Task: estimate the r²SCAN result for a neutral Ge-on-Se antisite (site 3 of 3) in Sn2Ge3S2Se3 in Cm (30-atom cell, from the pure elements) (remark: doubtful: it includes the strain energy of another functional's geometry).
Answer: ΔE_f 1.6 eV